| Compound | Space group | System | Functional | Remark | Result | experimental value |
|---|---|---|---|---|---|---|
| Fe2Ni7 | P-62m | +2.4% biaxial strain in the (10-10) plane, other dimensions held | r2SCAN meta-GGA | - | density of electronic states g(E) within roughly 0.2 eV on either side of the Fermi level 0.864 states/eV per atom; spin polarisation in the vicinity of the Fermi level -66.68 %; largest on-site spin moment 3.037 μB; energy relative to the unstrained structure 16.61 meV atom⁻¹; ⟨σ$_{∥}$⟩ (tension positive) 9.925 GPa | - |
| NiRuF6 | P312 | - | DFT-LDA | - | density of electronic states g(E) within roughly 0.2 eV on either side of the Fermi level 0.593 states/eV per atom; spin polarisation in the vicinity of the Fermi level -98.82 %; largest on-site spin moment 1.634 μB | - |
| CaRhCl6 | R-3 | - | DFT (PBEsol) | - | density of electronic states g(E) within roughly 0.2 eV on either side of the Fermi level 0.745 states/eV per atom | - |
| Au3AgIn3Sb2 | I-4m2 | -1% biaxial strain in the (110) plane | r2SCAN+SOC | - | density of electronic states g(E) within roughly 0.2 eV on either side of the Fermi level 0.282 states/eV per atom | - |
| BaBiMoO$_{6}$ | P312 | - | DFT (PBEsol) | - | density of electronic states g(E) within roughly 0.2 eV on either side of the Fermi level 0.331 states/eV per atom | - |
| PtZn$_{8}$ | I4/mmm | (001)-plane biaxial strain: +1% | r2SCAN meta-GGA | - | density of electronic states g(E) within roughly 0.2 eV on either side of the Fermi level 0.238 states/eV per atom; ⟨σ$_{∥}$⟩ (tension positive) 0.954 GPa | - |
| RePtS3Se | P3m1 | - | HSE06 hybrid DFT | - | density of electronic states g(E) within roughly 0.2 eV on either side of the Fermi level 0.150 states/eV per atom; spin polarisation in the vicinity of the Fermi level 84.90 %; largest on-site spin moment 0.604 μB | - |
| C$_{5}$NbTa$_{4}$ | I4/m | - | HSE06 hybrid DFT | - | density of electronic states g(E) within roughly 0.2 eV on either side of the Fermi level 0.269 states/eV per atom | - |
| GaPd$_{5}$Sn | P4/mmm | - | vdW-DF | - | density of electronic states g(E) within roughly 0.2 eV on either side of the Fermi level 0.299 states/eV per atom | - |
| Fe$_{2}$Nb$_{3}$W | P4/mmm | - | DFT (PBEsol) | - | density of electronic states g(E) within roughly 0.2 eV on either side of the Fermi level 0.915 states/eV per atom; spin polarisation in the vicinity of the Fermi level 27.14 %; largest on-site spin moment 1.115 μB | - |
| half-Heusler BiPtTb | - | in the TbPtSb lattice | r2SCAN meta-GGA | - | density of electronic states g(E) within roughly 0.2 eV on either side of the Fermi level 0.068 states/eV per atom; spin polarisation in the vicinity of the Fermi level -66.92 %; largest on-site spin moment 5.864 μB | - |
| Ge$_{4}$NiTi | F222 | - | DFT-LDA | - | density of electronic states g(E) within roughly 0.2 eV on either side of the Fermi level 0.549 states/eV per atom | - |
| CuRh$_{8}$ | I4/mmm | [001]–[100] shear strain: +4.5% | DFT-LDA | - | density of electronic states g(E) within roughly 0.2 eV on either side of the Fermi level 1.686 states/eV per atom | - |
| CaCoGa$_{4}$Ni$_{2}$ | R-3m | - | MVS | - | density of electronic states g(E) within roughly 0.2 eV on either side of the Fermi level 0.479 states/eV per atom | - |
| LaAu2CdGa2 | P-3m1 | +3% uniaxial strain along [0001] | SCAN | - | density of electronic states g(E) within roughly 0.2 eV on either side of the Fermi level 0.463 states/eV per atom | - |
| AlCo$_{2}$W | Fm-3m | in the TaCo$_{2}$Al lattice | TM | - | density of electronic states g(E) within roughly 0.2 eV on either side of the Fermi level 0.553 states/eV per atom; avg. Fermi velocity v$_{F}$ 3.328 10⁵ m/s; spin polarisation in the vicinity of the Fermi level 68.73 %; largest on-site spin moment 1.273 μB | - |
| Fe$_{3}$Sn | P6$_{3}$/mmc | in the Fe$_{3}$Ga lattice | r2SCAN meta-GGA | - | density of electronic states g(E) within roughly 0.2 eV on either side of the Fermi level 0.463 states/eV per atom; spin polarisation in the vicinity of the Fermi level -7.99 %; largest on-site spin moment 2.366 μB | unstrained Fe3Sn (D0_19, P63/mmc): ordered moment 2.27 μB (for Fe, 77 K) |
| GaMnRh$_{2}$ | I4/mmm | - | DFT (PBEsol) | - | density of electronic states g(E) within roughly 0.2 eV on either side of the Fermi level 0.641 states/eV per atom; avg. Fermi velocity v$_{F}$ 2.191 10⁵ m/s; spin polarisation in the vicinity of the Fermi level 86.29 %; largest on-site spin moment 3.375 μB | - |
| MoS$_{3}$Sr | Pm-3m | pressurized to 3 GPa | BEEF-vdW | - | density of electronic states g(E) within roughly 0.2 eV on either side of the Fermi level 0.534 states/eV per atom | - |
| HfNb$_{2}$Ta$_{6}$ | P-3m1 | - | SCAN | - | density of electronic states g(E) within roughly 0.2 eV on either side of the Fermi level 1.304 states/eV per atom | - |
| LaPb$_{2}$PtSi | I4mm | uniaxially strained by -2.4% along [110] | DFT (PBEsol) | - | density of electronic states g(E) within roughly 0.2 eV on either side of the Fermi level 0.341 states/eV per atom; energy relative to the unstrained structure 3.578 meV atom⁻¹; σ$_{uniaxial}$ (tensile > 0) -2.045 GPa | - |
| CoHf$_{6}$Se$_{2}$ | P-62m | [1-100] axis strained by +2.4%, remaining dimensions unchanged | OFR2 | - | density of electronic states g(E) within roughly 0.2 eV on either side of the Fermi level 0.535 states/eV per atom | - |
| zirconium monophosphide (ZrP) | P6$_{3}$/mmc | in the NpP lattice | DFT (PBEsol) | - | density of electronic states g(E) within roughly 0.2 eV on either side of the Fermi level 0.565 states/eV per atom; avg. Fermi velocity v$_{F}$ 4.272 10⁵ m/s | - |
| Ge$_{3}$PTa$_{4}$ | R-3m | - | DFT (PBEsol) | - | density of electronic states g(E) within roughly 0.2 eV on either side of the Fermi level 0.374 states/eV per atom | - |
| TiAl3-type Pt$_{3}$V | - | - | r2SCAN meta-GGA | - | density of electronic states g(E) within roughly 0.2 eV on either side of the Fermi level 0.757 states/eV per atom; avg. Fermi velocity v$_{F}$ 4.009 10⁵ m/s; spin polarisation in the vicinity of the Fermi level 42.67 %; Hill-averaged shear modulus G$_{H}$ 121.8 GPa; VRH Young's modulus 315.2 GPa; elastic constant C$_{11}$ 364.2 GPa | - |
| Np | P4/nmm | +1% biaxial strain in the (001) plane | r2SCAN meta-GGA | - | density of electronic states g(E) within roughly 0.2 eV on either side of the Fermi level 1.981 states/eV per atom; avg. Fermi velocity v$_{F}$ 2.205 10⁵ m/s; energy relative to the unstrained structure 6.432 meV atom⁻¹; ⟨σ$_{∥}$⟩ (tension positive) 5.225 GPa | - |
| Co$_{3}$FeNi$_{4}$ | Immm | - | MS-B86bl | - | density of electronic states g(E) within roughly 0.2 eV on either side of the Fermi level 0.729 states/eV per atom; spin polarisation in the vicinity of the Fermi level -61.54 %; largest on-site spin moment 2.842 μB | - |
| RuSn$_{5}$U | P4/mmm | - | HSE06 hybrid DFT | - | density of electronic states g(E) within roughly 0.2 eV on either side of the Fermi level 0.440 states/eV per atom; spin polarisation in the vicinity of the Fermi level 26.44 %; largest on-site spin moment 2.255 μB | - |
| Fe$_{2}$V$_{3}$W | P4/mmm | in the Ta$_{3}$WFe$_{2}$ lattice | TM | doubtful | density of electronic states g(E) within roughly 0.2 eV on either side of the Fermi level 0.871 states/eV per atom; spin polarisation in the vicinity of the Fermi level 27.64 %; largest on-site spin moment 2.279 μB | - |
| CoCuS$_{2}$Y$_{4}$ | Amm2 | (001)-plane biaxial strain: +3% | r2SCAN meta-GGA | - | density of electronic states g(E) within roughly 0.2 eV on either side of the Fermi level 0.628 states/eV per atom; energy relative to the unstrained structure 17.99 meV atom⁻¹; ⟨σ$_{∥}$⟩ (tension positive) 4.333 GPa | - |
| Pd$_{2}$PtW | I4/mmm | (001)-plane biaxial strain: +1.5% | r2SCAN meta-GGA | - | density of electronic states g(E) within roughly 0.2 eV on either side of the Fermi level 0.582 states/eV per atom; avg. Fermi velocity v$_{F}$ 4.667 10⁵ m/s; energy relative to the unstrained structure 8.114 meV atom⁻¹; ⟨σ$_{∥}$⟩ (tension positive) 5.471 GPa | - |
| Ir$_{2}$LuTi$_{2}$ | I4/mmm | - | DFT (PBEsol) | - | density of electronic states g(E) within roughly 0.2 eV on either side of the Fermi level 0.909 states/eV per atom | - |